We ran GGA-PBE on a (100) surface slab of Pd$_{2}$GaSb (approximately 7 Å thick, indexed in the ordered unit cell, with Pb on the outermost Sb sites) and found that its density of states N(E) averaged over approximately E$_{F}$ ± 0.2 eV is 0.449 states/eV per atom.
When the (11-20) surface plane of TiTaCN in R3m, #160 (t$_{film}$ = 7.7 Å) is calculated with r²SCAN, the density of states N(E) averaged over approximately E$_{F}$ ± 0.2 eV is 0.379 states/eV per atom.
When the (001) surface plane of ZrTa$_{2}$C$_{3}$ in Immm, #71 (t$_{film}$ = 4.8 Å) is calculated with GGA-PBE, the density of states N(E) averaged over approximately E$_{F}$ ± 0.2 eV is 0.687 states/eV per atom.
We ran r²SCAN+D3(BJ) on TaWMoS$_{6}$ in Cm, #8 and found that its density of states N(E) averaged over approximately E$_{F}$ ± 0.2 eV is 0.279 states/eV per atom.
When the (0001) surface of Co3Ga in P63/mmc (4.0 Å film) is calculated with r²SCAN, the density of states N(E) averaged over approximately E$_{F}$ ± 0.2 eV is 0.825 states/eV per atom, the DOS spin polarization near E$_{F}$ is -66.46 % and the largest on-site spin moment is 1.885 μB.
When the (100) surface of SnCd2Te3 in I4/mmm (6.6 Å film) is calculated with DFT-LDA, the density of states N(E) averaged over approximately E$_{F}$ ± 0.2 eV is 0.406 states/eV per atom.
We ran GGA-PBEsol on the (100) surface plane of VPtNi in Imm2, #44 (t$_{film}$ = 4.0 Å) and found that its density of states N(E) averaged over approximately E$_{F}$ ± 0.2 eV is 1.518 states/eV per atom.
When the (001) surface plane of rock-salt titanium monocarbide (t$_{film}$ = 8.6 Å) is calculated with r²SCAN, the density of states N(E) averaged over approximately E$_{F}$ ± 0.2 eV is 0.161 states/eV per atom.
When the (11-20) surface plane of BaPtSb in P-6m2, #187 (t$_{film}$ = 4.5 Å) is calculated with GGA-PBEsol, the density of states N(E) averaged over approximately E$_{F}$ ± 0.2 eV is 0.902 states/eV per atom.
When TaNb$_{2}$C$_{3}$ in P-3m1, #164 is calculated with GGA-PBEsol, the density of states N(E) averaged over approximately E$_{F}$ ± 0.2 eV is 0.331 states/eV per atom, the Voigt–Reuss–Hill shear modulus is 223.9 GPa, the Young's modulus E in the Hill approximation is 546.7 GPa, the stiffness matrix element C11 is 611.9 GPa, the stiffness matrix element C12 is 163.6 GPa and the stiffness matrix element C13 is 204.7 GPa.
We ran vdW-DF2 on the (110) surface plane of PtPdAuIn in Pmm2, #25 (t$_{film}$ = 4.8 Å) and found that its density of states N(E) averaged over approximately E$_{F}$ ± 0.2 eV is 0.370 states/eV per atom.
When an isolated sheet of HfSTe in P3m1, #156 (number of layers: 2) is calculated with optB86b-vdW, the density of states N(E) averaged over approximately E$_{F}$ ± 0.2 eV is 0.223 states/eV per atom.